* orthorhombic CsGaCl4 (Pnma): r2SCAN+rVV10 (remark: has imaginary modes) frequency of the most unstable phonon mode -11 cm^-1, highest lattice vibrational frequency 405 cm^-1, frequency of the highest longitudinal optical (LO) mode at the Γ point 405 cm^-1
* Sc3CSb (Pm-3m): r²SCAN (remark: has imaginary modes) frequency of the most unstable phonon mode -47 cm^-1, highest lattice vibrational frequency 542 cm^-1
* orthorhombic MnSiON (Pca21): r²SCAN (remark: has imaginary modes) frequency of the most unstable phonon mode -167 cm^-1
* monoclinic LiCdCoF6 (C2/c): r2SCAN+U (remark: has imaginary modes) frequency of the most unstable phonon mode -76 cm^-1, highest lattice vibrational frequency 595 cm^-1
* Heusler Pd2HfSn (Fm-3m): r²SCAN (remark: has imaginary modes) frequency of the most unstable phonon mode -24 cm^-1, highest lattice vibrational frequency 168 cm^-1
* GeV4Te8 (F-43m): r2SCAN+rVV10 (remark: has imaginary modes) frequency of the most unstable phonon mode -171 cm^-1, highest lattice vibrational frequency 250 cm^-1
* hexagonal Ba3SrNb2O9 (P63/mmc): r²SCAN (remark: has imaginary modes) frequency of the most unstable phonon mode -117 cm^-1, highest lattice vibrational frequency 839 cm^-1
* Ca(BF4)2 (C2/m): r2SCAN+rVV10 (remark: has imaginary modes) frequency of the most unstable phonon mode -86 cm^-1, highest lattice vibrational frequency 1206 cm^-1, frequency of the highest longitudinal optical (LO) mode at the Γ point 1201 cm^-1
* Ca4BiO(PO4)3 (P21/m): r²SCAN (remark: has imaginary modes) frequency of the most unstable phonon mode -38 cm^-1, highest lattice vibrational frequency 1149 cm^-1, frequency of the highest longitudinal optical (LO) mode at the Γ point 1149 cm^-1
* rhombohedral Rb2YInI6 (R3): r2SCAN+rVV10 (remark: has imaginary modes) frequency of the most unstable phonon mode -7 cm^-1, highest lattice vibrational frequency 181 cm^-1, frequency of the highest longitudinal optical (LO) mode at the Γ point 181 cm^-1
* orthorhombic AgSnTeS4 (Imma): r²SCAN (remark: has imaginary modes) frequency of the most unstable phonon mode -158 cm^-1, highest lattice vibrational frequency 300 cm^-1
* hexagonal CaAgBi (P63/mmc): r2SCAN+rVV10 (remark: has imaginary modes) frequency of the most unstable phonon mode -57 cm^-1